Calculated properties

A two-dimensional structure of indium monoselenide (bilayer, 180° twist, Se on top of Se) was studied in HSE06@PBE, where its computed smallest direct gap equals 1.880 eV.